Calculated properties

compound & space group & system & method & remark & surface energy [J/m²] \\
\hline
CuS2Zn & P3m1 & (11-20)-oriented surface, 5.6 Å thick film & r2SCAN & doubtful: it includes the strain energy of another functional's geometry & 0.6 \\